Computed values

At the WC level, Sc<sub>5</sub>PdGa<sub>4</sub> (P4/mmm, No. 123) shows a density of electronic states g(E) within roughly 0.2 eV on either side of the Fermi level of 0.435 states/eV per atom. At the DFT-HSE06 level, PtAlNi (P3m1, No. 156) shows a density of electronic states g(E) within roughly 0.2 eV on either side of the Fermi level of 0.429 states/eV per atom. At the DFT-r2SCAN level, Au<sub>2</sub>In<sub>3</sub>Sb<sub>2</sub> (Fmm2, No. 42) (remark: doubtful: it relaxed to a cell whose proportions differ from the given one's by over 8%) shows a density of electronic states g(E) within roughly 0.2 eV on either side of the Fermi level of 0.396 states/eV per atom. At the DFT (LDA) level, Ta<sub>9</sub>Ir (C2/m, No. 12) (under uniaxial strain of +1% in the [010] direction) shows a density of electronic states g(E) within roughly 0.2 eV on either side of the Fermi level of 0.923 states/eV per atom. According to DFT-PBEsol, Ni2Pd (P2/m) has a density of electronic states g(E) within roughly 0.2 eV on either side of the Fermi level of 1.635 states/eV per atom, a spin polarization ratio near the Fermi energy of -77.76 % and a largest on-site spin moment of 0.749 μB. At the DFT (LDA) level, Hf2TaNiSi4 (Pmm2) shows a density of electronic states g(E) within roughly 0.2 eV on either side of the Fermi level of 0.519 states/eV per atom. According to DFT (LDA), CuPbMg2O4 (Pmm2) has a density of electronic states g(E) within roughly 0.2 eV on either side of the Fermi level of 0.272 states/eV per atom and a largest on-site spin moment of 0.000 μB. At the DFT-r2SCAN level, Co<sub>4</sub>Rh<sub>5</sub>Zn (P4/mmm, No. 123) (under uniaxial strain of +2% in the [100] direction) shows a density of electronic states g(E) within roughly 0.2 eV on either side of the Fermi level of 0.769 states/eV per atom, a spin polarization ratio near the Fermi energy of -43.40 % and a largest on-site spin moment of 2.157 μB. At the vdW-DF level, PdHBr<sub>6</sub> (C2/m, No. 12) shows a density of electronic states g(E) within roughly 0.2 eV on either side of the Fermi level of 1.067 states/eV per atom. According to WC, MgPtNiIn (F-43m, No. 216) (at 8 GPa) has a density of electronic states g(E) within roughly 0.2 eV on either side of the Fermi level of 0.488 states/eV per atom and a mean Fermi speed of 6.907 10⁵ m/s. At the WC level, L12 Pt<sub>3</sub>Ag (remark: doubtful) shows a density of electronic states g(E) within roughly 0.2 eV on either side of the Fermi level of 0.947 states/eV per atom. According to DFT-r2SCAN, Hf<sub>2</sub>O<sub>3</sub> (hafnium sesquioxide) (C2/m, No. 12) has a density of electronic states g(E) within roughly 0.2 eV on either side of the Fermi level of 0.322 states/eV per atom.